Simulation summary

Formula  Symmetry  Method  Shear modulus [GPa]  Young's modulus [GPa]
Hg2GeTe4  I-4  DFT (r2SCAN)  15  38
In2SnSe  P-3m1  r2SCAN+rVV10  7  21
Y3In5S12  P21/m  r2SCAN+rVV10  28  75
Lu2NiIn2Sn4  Cmmm  DFT (PBEsol)  40  102